DFT results

Formula  Space group  Case  Functional  Result
ZnCdTe$_2$  P$\bar{4}$m2  uniaxially strained by +3% along [110]  HSE06 hybrid DFT  theoretical smallest direct gap 1.654 eV; median energy of the optical transitions 5.228 eV; energy relative to the unstrained cell 2.910 meV/atom; uniaxial stress, positive in tension 1.050 GPa
Ta$_2$HgO$_6$  P4$_2$/mnm  +3% biaxial strain parallel to (001), zero out-of-plane strain  DFT-LDA  theoretical smallest direct gap 1.898 eV